Simulation summary

Task: estimate the DFT (r2SCAN) result for hexagonal Ca1 La1 Pd4 Sn2 (P-6m2).
Answer: bulk modulus 76 GPa

Task: estimate the r2SCAN+rVV10 result for cubic Br1 Cl3 Cs4 (Pm-3m).
Answer: bulk modulus 15 GPa

Task: estimate the DFT (r2SCAN) result for rhombohedral Ni8 Rh1 Sc3 (R3m).
Answer: bulk modulus 167 GPa

Q: What does r2SCAN+U give for perovskite europium manganite?
A: The bulk modulus is 177 GPa.
Experiment gives it a bulk modulus of 185 GPa (orthorhombic distorted perovskite, powder, 298 K, Birch-Murnaghan fit, synchrotron high-pressure XRD).

Q: What does r2SCAN+rVV10 give for CsLi2Br3 (Immm)?
A: The bulk modulus is 21 GPa.

Q: What does r2SCAN+U give for orthorhombic Ba4 Fe1 O8 Ru1 (Cmmm)?
A: The bulk modulus is 108 GPa.

Task: estimate the r2SCAN+rVV10 result for FeIn2Te3Se (P1).
Answer: bulk modulus 30 GPa

Q: What does DFT (r2SCAN) give for tetragonal As2 Ni1 Sc1 (P4/nmm)?
A: The bulk modulus is 105 GPa.

Q: What does r2SCAN+rVV10 give for monoclinic Cl5 Co1 La4 (C2/m)?
A: The bulk modulus is 32 GPa.

Task: estimate the DFT (r2SCAN) result for cubic Bi1 Mg1 Pd2 (Fm-3m).
Answer: bulk modulus 104 GPa

Q: What does r2SCAN+rVV10 give for monoclinic Sc3 Se2 Te2 (C2/m)?
A: The bulk modulus is 52 GPa.

Q: What does r2SCAN+rVV10 give for C5H5CuIN3O (C2/c)?
A: The bulk modulus is 17 GPa.

Q: What does DFT (r2SCAN) give for tetragonal Hf6 In1 Mg1 (P4/mmm)?
A: The bulk modulus is 101 GPa.

Q: What does DFT (r2SCAN) give for monoclinic Pt2 Sc1 Si2 (C2/m)?
A: The bulk modulus is 169 GPa.

Q: What does DFT (r2SCAN) give for hexagonal Hf1 Pd2 Zn3 (P6/mmm)?
A: The bulk modulus is 149 GPa.

Q: What does DFT (r2SCAN) give for monoclinic Au6 Mn2 Rh1 (C2/m)?
A: The bulk modulus is 146 GPa.

Task: estimate the DFT (r2SCAN) result for tetragonal Hf3 Pt5 (P4/mmm).
Answer: bulk modulus 204 GPa

Task: estimate the DFT (r2SCAN) result for orthorhombic Ir3 V1 W2 (Pmmm).
Answer: bulk modulus 339 GPa

Q: What does DFT (r2SCAN) give for orthorhombic Mn3 Ni2 Y1 (Cmmm)?
A: The bulk modulus is 97 GPa.

Task: estimate the DFT (r2SCAN) result for rhombohedral B6 Ba7 O18 Rh1 (R-3).
Answer: bulk modulus 71 GPa

Task: estimate the DFT (r2SCAN) result for NiZn2Ga (P63/mmc).
Answer: bulk modulus 123 GPa

Q: What does DFT (r2SCAN) give for Mn4Co3Pt (Pmmm)?
A: The bulk modulus is 194 GPa.

Q: What does DFT (r2SCAN) give for hexagonal Cu1 O1 Se1 Sr1 (P63mc)?
A: The bulk modulus is 63 GPa.

Task: estimate the r2SCAN+rVV10 result for rhombohedral Ca3 Mg1 Se8 Y3 (R-3m).
Answer: bulk modulus 60 GPa

Task: estimate the DFT (r2SCAN) result for tetragonal Ga2 Nb1 Pt9 (P4/mmm).
Answer: bulk modulus 243 GPa

Task: estimate the DFT (r2SCAN) result for tetragonal Bi1 Ga2 Mg1 (P4/mmm).
Answer: bulk modulus 46 GPa

Task: estimate the r2SCAN+rVV10 result for C13H10BrNO (P-1).
Answer: bulk modulus 13 GPa

Q: What does DFT (r2SCAN) give for hexagonal B1 Mn1 V1 (P-62m)?
A: The bulk modulus is 303 GPa.

Q: What does DFT (r2SCAN) give for V13Ga3 (Amm2)?
A: The bulk modulus is 143 GPa.

Q: What does r2SCAN+rVV10 give for CHKN2 (P212121)?
A: The bulk modulus is 28 GPa.

Task: estimate the DFT (r2SCAN) result for TaMo3 (Immm).
Answer: bulk modulus 257 GPa

Q: What does DFT (r2SCAN) give for cubic chromium disulfide (Fd-3m)?
A: The bulk modulus is 49 GPa.